Task: estimate the rev-vdW-DF2 result for the neutral calcium vacancy (13-fold site) in ordered Sr0.5Ca1.5Zn (P4mm) (24 atoms/cell).
Answer: N(E) within ~0.4 eV of EF 0.919 states/eV per atom

Task: estimate the r2SCAN+rVV10 result for a substitutional platinum impurity at the cobalt site in V2Mn3CoSi2 (R3m) (1/4 substitution).
Answer: N(E) within ~0.4 eV of EF 0.491 states/eV per atom

Q: What does mTASK give for Ca2Ni3ZnSi4 (C222)?
A: The N(E) within ~0.4 eV of EF is 0.383 states/eV per atom.

Q: What does HSE06 give for Rh2Sn (Pnma)?
A: The N(E) within ~0.4 eV of EF is 0.484 states/eV per atom.

Q: What does HSE12 give for a substitutional palladium impurity at the nickel site in Na2NiH4 (I4/mmm) (1/9 substitution)?
A: The N(E) within ~0.4 eV of EF is 0.116 states/eV per atom.

Q: What does PBEsol give for a substitutional chlorine impurity at the carbon site (next to 4 Nb and 1 Ta) in ordered Ta0.5Nb0.5C (P-3m1) (1/16 substitution)?
A: The N(E) within ~0.4 eV of EF is 0.385 states/eV per atom.

Task: estimate the GFN1-xTB (tight binding) result for WTiMo2Se7S (P1) (closely spaced impurity pair) (remark: doubtful: it relaxed to a cell whose proportions differ from the given one's by over 8%).
Answer: N(E) within ~0.4 eV of EF 0.455 states/eV per atom and E_int of the pair (< 0 for attraction) 0.030 eV

Task: estimate the r2SCAN+SOC result for Mg6GaSn (P4/mmm).
Answer: N(E) within ~0.4 eV of EF 0.349 states/eV per atom

Q: What does HSE06 give for Au substituting for Ir in HfIrCu4 (F-43m) (1 in 4)?
A: The N(E) within ~0.4 eV of EF is 0.433 states/eV per atom.

Q: What does optB88-vdW give for a substitutional iodine impurity at the tellurium site (site 2 of 3) in HfPd2Te6 (P-3m1) (1/24 substitution)?
A: The N(E) within ~0.4 eV of EF is 0.466 states/eV per atom.

Q: What does r2SCAN+D3(BJ)-ATM give for a neutral As-on-Pd antisite (next to 3 As, 8 Pd and 1 Pt) in PtPd8As2 (P-1) (33-atom cell)?
A: The N(E) within ~0.4 eV of EF is 0.585 states/eV per atom.

Task: estimate the HSE06 result for a substitutional lithium impurity at the gallium site (5-fold site) in SrPtGa3 (C2/c) (1/18 substitution).
Answer: N(E) within ~0.4 eV of EF 0.290 states/eV per atom

Task: estimate the PBEsol result for Ti5V7 (P-3m1).
Answer: N(E) within ~0.4 eV of EF 1.841 states/eV per atom, Voigt–Reuss–Hill shear modulus 8.75 GPa, Hill Young's modulus EH 25.74 GPa, second-order elastic constant C11 172.3 GPa, second-order elastic constant C12 159.5 GPa and second-order elastic constant C13 128.6 GPa

Task: estimate the r2SCAN result for Ni6AuAg3InSn (P3m1).
Answer: N(E) within ~0.4 eV of EF 0.956 states/eV per atom, Voigt–Reuss–Hill shear modulus 42.84 GPa, Hill Young's modulus EH 115.1 GPa, second-order elastic constant C11 186.7 GPa, second-order elastic constant C12 95.98 GPa and second-order elastic constant C13 82.14 GPa

Task: estimate the HSE06 result for a neutral O interstitial in GdNi2O4 (I41/a) (28-atom cell) (remark: doubtful: the cells may be in different spin or electronic states, so their differences needn't come from the stated change).
Answer: N(E) within ~0.4 eV of EF 0.008 states/eV per atom

Task: estimate the LDA result for neutral antisite cobalt on the niobium sublattice in NbCo2Cu (Fm-3m) (32 atoms/cell).
Answer: N(E) within ~0.4 eV of EF 0.835 states/eV per atom, DOS spin polarization near EF -14.97 %, M_tot per cell 3.448 Bohr magnetons and maximum local spin moment 1.665 Bohr magnetons